crystal & space group & method & bulk modulus B$_{0}$ [GPa] \\
\hline
K2PdF3Br & Amm2 & DFT-PBEsol & 22 \\
ordered BeAl$_{0.5}$Ga$_{0.5}$SiN$_{3}$ & P1, triclinic & DFT-r2SCAN & 221 \\
AuBiOS & Cmme, orthorhombic & DFT-PBEsol & 91 \\
MgPd$_{2}$In & P4/mmm, tetragonal & DFT-r2SCAN & 123 \\
ordered Cd$_{0.6}$Hg$_{0.4}$S & Imm2, orthorhombic & PET-OMat-S (machine-learned potential) & 52 \\
Fe$_{4}$PdPt$_{4}$ & I4/mmm, tetragonal & MACE-MPA-0 (machine-learned potential) & 197 \\
WRh$_{2}$Cu & I4/mmm, tetragonal & PET-OMAD-S (machine-learned potential) & 266 \\
Ru$_{5}$Co$_{3}$ & P3m1, trigonal & PET-OMat-S (machine-learned potential) & 240 \\
Co$_{2}$WSi$_{2}$ & I4/mmm, tetragonal & DFT-PBEsol & 244 \\
CrCo$_{5}$ & C2/m, monoclinic & MEAM (force field) & 196 \\
ordered Cd$_{0.2}$Zn$_{0.8}$S$_{0.4}$Te$_{0.6}$ & Cm, monoclinic & DFT-PBEsol & 56 \\
SrRbCl2Br & P4/mbm, tetragonal & DFT-PBEsol & 21 \\